crystal & symmetry & system & method & remark & result \\
\hline
Ga$_3$PdY$_4$ & Imm2, #44 & - & BLYP & doubtful: it includes the strain energy of another functional's geometry & enthalpy of formation -0.70 eV per atom \\
AlGaZn$_2$ & C2/m, #12 & +2.4% biaxial strain in (001), no Poisson relaxation & r²SCAN & doubtful: the k-mesh, or the interpolation on it, may be too coarse & density of states N(E) averaged over approximately E$_F$ ± 0.2 eV 0.291 states/eV per atom; average Fermi velocity 14.12 10⁵ m/s \\
RhZr$_3$ & Pm$\bar{3}$n, #223 & - & DFT-LDA & - & density of states N(E) averaged over approximately E$_F$ ± 0.2 eV 1.186 states/eV per atom \\
B$_4$N$_5$Sc & Imm2, #44 & - & HSE & - & reflectance at 589 nm 16.33 %; n(589 nm) 2.344; extinction coefficient k at 589 nm 0.154; n(193 nm) 2.883; extinction coefficient k at 193 nm 0.595 \\
C$_2$CrN$_2$Nb$_3$ & P3m1, #156 & AFM stacking of FM (0001) layers & r²SCAN & - & total magnetic moment per atom 0.00 μ_B/atom \\
thoreaulite (O$_6$SnTa$_2$) & - & P = 5 GPa & HSE & - & length of lattice vector a 17.01 Å; b-axis lattice constant 4.824 Å; unit-cell edge length c 5.481 Å; ρ$_{calc}$ 8.517 g/cm³; avg. NN distance r$_{NN}$ 1.923 Å; distance from tantalum to the closest atom in its first coordination shell 1.864 Å \\
AgC$_2$Li & P$\bar{6}$m2, #187 & biaxial ε$_∥$ = -1.5%, (0001) plane & HSE12 & - & calculated minimum direct energy gap 3.710 eV; hole effective mass m$_h$* harmonically averaged over directions 1.176 m0 \\
MoRu12 & Im-3 & +1.5% biaxial strain in the (001) plane & GFN1-xTB (tight binding) & - & cell volume per atom 15.6 Å3/atom \\
ClH & Fm$\bar{3}$m, #225 & P = 1.5 GPa & DFT-LDA & - & density of states N(E) averaged over approximately E$_F$ ± 0.2 eV 0.297 states/eV per atom; average Fermi velocity 3.485 10⁵ m/s \\
CoIrSi & P6$_3$/mmc, #194 & using the CoNiSi cell parameters & GGA-PBEsol & - & density of states N(E) averaged over approximately E$_F$ ± 0.2 eV 0.531 states/eV per atom; largest local spin magnetic moment μ$_{spin}$ 0.000 μ_B \\
YPd4Cu2Si & R-3m & -0.75% biaxial strain in the (0001) plane & r²SCAN & - & length of lattice vector a 4.345 Å; unit-cell edge length c 22.23 Å; ρ$_{calc}$ 9.182 g/cm³; avg. NN distance r$_{NN}$ 2.518 Å; distance from silicon to the closest atom in its first coordination shell 2.329 Å; first-shell Si bond distance (max.) 2.612 Å \\
CrO$_2$V & R$\bar{3}$m, #166 & - & SOGGA & not the ground state & calculated bandgap 0.00 eV \\
hcp Al & - & [0001], [11$\bar{2}$0] shear strain component = +3.6% & SevenNet-l3i5 (machine-learned potential) & - & ΔE vs. the undeformed cell 0.895 meV atom⁻¹; τ 0.469 GPa \\
Ca$_2$N$_2$S & C2/c, #15 & - & HSE & doubtful & calculated bandgap 0.37 eV \\
BiAsSb2S3Te3 & Pm & - & MN12-SX & - & calculated bandgap 0.42 eV \\
Mn$_2$S$_6$Ti & C2/m, #12 & - & HSE & - & total magnetic moment per atom 0.67 μ_B/atom \\
Br$_2$CuFeI$_2$ & P1, #1 & - & r²SCAN & - & cell volume per atom 33.7 Å3/atom \\
Pd$_4$Si$_5$V & P3m1, #156 & - & MACE-MPA-0 (machine-learned potential) & - & c$_{44}$ 30.25 GPa; polycrystalline Poisson's ratio ν (Hill average) 0.434 \\
CoIrZr$_2$ & R$\bar{3}$m, #166 & [110], [001] shear strain component = +1.5% & GGA-PBEsol & - & total magnetic moment per atom 0.00 μ_B/atom \\
CN$_2$OSe$_2$ & P2$_1$2$_1$2$_1$, #19 & - & DFT-LDA & doubtful: it includes the strain energy of another functional's geometry & enthalpy of formation 0.40 eV per atom \\
HfO$_6$SiZn$_2$ & R3, #146 & - & HSE & - & c$_{44}$ 113.6 GPa; transverse sound velocity v$_t$ of the polycrystalline aggregate 3.956 km s⁻¹; Debye temperature Θ$_D$ from the average sound velocity 610.5 K \\
CoIrLu$_2$ & P4/mmm, #123 & - & r²SCAN & - & length of lattice vector a 4.696 Å; unit-cell edge length c 3.317 Å; ρ$_{calc}$ 13.65 g/cm³; avg. NN distance r$_{NN}$ 2.875 Å; distance from cobalt to the closest atom in its first coordination shell 2.875 Å; first-shell Co bond distance (max.) 2.875 Å \\
Al$_3$Co$_3$Nb$_2$ & P4mm, #99 & - & GGA-PBEsol & - & cell volume per atom 13.5 Å3/atom \\
CdInSbSe & R3m, #160 & - & HSEsol & - & calculated bandgap 0.31 eV \\